DFT results

Task: estimate the r²SCAN result for a LaMg gate on a-HfSiO4 (remark: a learned potential made the glass; this method failed a lab check: effective work function on HfO₂).
Answer: effective work function 3.71 eV

Q: What does r²SCAN give for a Pt3Ba gate on a-SiO2 (remark: a learned potential made the glass)?
A: The effective work function is 3.10 eV, the work function of the parted electrode is 2.09 eV and the unrelaxed work of separation is 0.968 J/m².

Task: estimate the r²SCAN result for a Ti3Hf gate on a-ZrO2 (remark: a learned potential made the glass; this method failed a lab check: effective work function on HfO₂).
Answer: effective work function 3.73 eV

Task: estimate the r²SCAN result for Fe3Cd on amorphous ZrO2 (remark: a learned potential made the glass; this method failed a lab check: effective work function on HfO₂).
Answer: effective work function 3.92 eV

Q: What does r²SCAN give for an AuPd gate on a-HfO2 (remark: a learned potential made the glass; this method failed a lab check: effective work function on HfO₂)?
A: The effective work function is 5.08 eV.

Q: What does r²SCAN give for a Nb3W gate on a-HfO2 (remark: a learned potential made the glass; this method failed a lab check: effective work function on HfO₂)?
A: The effective work function is 3.78 eV.

Q: What does r²SCAN give for an Ir3Ni gate on a-Al2O3 (remark: a learned potential made the glass; this method failed a lab check: effective work function on HfO₂)?
A: The effective work function is 4.93 eV.

Q: What does r²SCAN give for an AlSi3 gate on a-HfO2 (remark: a learned potential made the glass; this method failed a lab check: effective work function on HfO₂)?
A: The effective work function is 3.43 eV.

Q: What does r²SCAN give for a Sb3Pt gate on a-Al2O3 (remark: a learned potential made the glass; this method failed a lab check: effective work function on HfO₂)?
A: The effective work function is 4.70 eV.

Q: What does r²SCAN give for a Ba3Pt gate on a-SiO2 (remark: a learned potential made the glass)?
A: The effective work function is 2.69 eV and the work function of the parted electrode is 2.30 eV.

Task: estimate the r²SCAN result for an In3Y gate on a-SiO2 (remark: a learned potential made the glass).
Answer: effective work function 3.84 eV, work function of the parted electrode 3.64 eV and unrelaxed work of separation 0.675 J/m²

Task: estimate the r²SCAN result for Cr on amorphous ZrO2 (remark: a learned potential made the glass; this method failed a lab check: effective work function on HfO₂).
Answer: effective work function 4.08 eV

Task: estimate the r²SCAN result for a TiW gate on a-Al2O3 (remark: a learned potential made the glass; this method failed a lab check: effective work function on HfO₂).
Answer: effective work function 3.72 eV

Task: estimate the r²SCAN result for CrTi on amorphous SiO2 (remark: a learned potential made the glass).
Answer: effective work function 3.71 eV, work function of the parted electrode 3.40 eV and unrelaxed work of separation 2.87 J/m²

Task: estimate the r²SCAN result for a Pb3Ni gate on a-Al2O3 (remark: a learned potential made the glass; this method failed a lab check: effective work function on HfO₂).
Answer: effective work function 4.11 eV

Task: estimate the r²SCAN result for Hf3Ni on amorphous HfO2 (remark: a learned potential made the glass; this method failed a lab check: effective work function on HfO₂).
Answer: effective work function 3.48 eV